DFT results

orthorhombic LaBN [#63] / r2SCAN / electronic density of states at the Fermi level N(E_F): 0.28 per eV per atom
rock-salt SrO [Fm-3m] / optB86b-vdW / net spin moment: 0.00 μB/atom